Calculated properties

Formula; Space group; Case; Theory; Remark; Eigenvalue of A(¹H) closest to zero [MHz]; ¹H principal hyperfine coupling constant (intermediate in magnitude) [MHz]; ¹H principal hyperfine coupling constant (largest in magnitude) [MHz]
h-BN; P63/mmc; interstitial H, at the measured lattice, charge 0, spin 1/2, about C3v symmetry, nucleus: H with 1 B at 1.37 Å, part of the defect and with the most spin; DFT-HSE06; this charge is never the stable one; 958; 958; 980
α-quartz silicon dioxide; -; complex of a fluorine interstitial defect and a hydrogen interstitial defect, charge +1, spin 1/2, about C1 symmetry, nucleus: H with 1 O at 1.01 Å, part of the defect, 4.11 Å from the atom with the most spin; DFT-HSE06; HSE06, which gave the structure, may spread the hole too far; -0.02; -0.41; 3.08
ordered Hf₀.₅Zr₀.₅O₂; Pc; complex of an oxygen vacancy and a hydrogen interstitial defect, polar orthorhombic phase, Hf and Zr in alternate (001) planes, charge -2, spin 1/2, on the O site with 1 Hf and 2 Zr at a mean 2.11 Å, about C1 symmetry, nucleus: H with 2 Zr at 1.99 to 2.10 Å and 1 Hf at 2.02 Å, part of the defect, 1.99 Å from the atom with the most spin; DFT-HSE06; -; -6.42; -28.9; -36.0
β-silicon nitride; P6₃/m; hydrogen interstitial defect, charge 0, spin 1/2, about C3h symmetry, nucleus: H with 3 N at 2.43 to 2.44 Å and 3 Si at 2.68 to 2.69 Å, part of the defect and with the most spin; DFT-HSE06; this charge is never the stable one; 1374; 1374; 1378
diamond cubic silicon; Fd-3m; hydrogen interstitial defect, charge 0, spin 1/2, about D3d symmetry, nucleus: H with 2 Si at 1.62 Å, part of the defect, 1.62 Å from the atom with the most spin; DFT-HSE06; "this charge is never the stable one; probably depends on the cell's size"; -21.7; -53.6; -53.6
monoclinic hafnia; -; complex of fluorine on the oxygen site and a hydrogen interstitial defect, charge +1, spin 1/2, on the O site with 3 Hf at a mean 2.08 Å, about C1 symmetry, nucleus: H with 1 O at 0.98 Å and 1 Hf at 2.34 Å, part of the defect, 2.34 Å from the atom with the most spin; DFT-HSE06; this charge is never the stable one; 3.46; 4.52; 10.3
disilicon dinitride oxide (Si₂N₂O); Cmc2₁; complex of phosphorus on the silicon site and a hydrogen interstitial defect, charge -1, spin 1/2, about C1 symmetry, nucleus: H with 1 N at 1.03 Å, part of the defect, 2.75 Å from the atom with the most spin; DFT-HSE06; this charge is never the stable one; -2.05; -3.24; 4.64
magnesia (MgO); Fm-3m; complex of a hydrogen interstitial defect and a hydrogen interstitial defect, charge -1, spin 1/2, about D2h symmetry, nucleus: H with 1 H at 1.21 Å and 4 Mg at 1.76 to 2.04 Å, part of the defect and with the most spin, mean of 2 alike; DFT-HSE06; this charge is never the stable one; 605; 606; 615
monoclinic ZrO2; P21/c; interstitial H next to interstitial H, charge -1, spin 1/2, about C1 symmetry, nucleus: H with 2 Zr at 1.92 to 2.07 Å and 2 O at 2.17 Å, part of the defect, 3.63 Å from the atom with the most spin; DFT-HSE06; this charge is never the stable one; 1.04; -1.79; -2.34
hafnon (hafnium orthosilicate); -; complex of nitrogen on the oxygen site and a hydrogen interstitial defect, charge -1, spin 1/2, about C1 symmetry, nucleus: H with 1 N at 1.03 Å and 1 Hf at 2.39 Å, part of the defect, 2.98 Å from the atom with the most spin; DFT-HSE06; this charge is never the stable one; -1.20; -1.64; 8.57